DFT results

Ni2Nb2Si3Ge in P4mm by DFT-r2SCAN → average DOS within approximately ±0.2 eV of the Fermi level 0.527 states/eV per atom
Al$_5$RuCuCo$_2$Pt in Cm, #8 by DFT-PBEsol → average DOS within approximately ±0.2 eV of the Fermi level 0.596 states/eV per atom
TiNb$_2$SiC$_4$ in P3m1, #156 by HSEsol+SOC → average DOS within approximately ±0.2 eV of the Fermi level 0.309 states/eV per atom
GaCuAu$_2$ in P4/mmm, #123, fixed Pt$_2$CuGa cell by mBEEF → average DOS within approximately ±0.2 eV of the Fermi level 0.273 states/eV per atom, average Fermi velocity 11.29 10⁵ m/s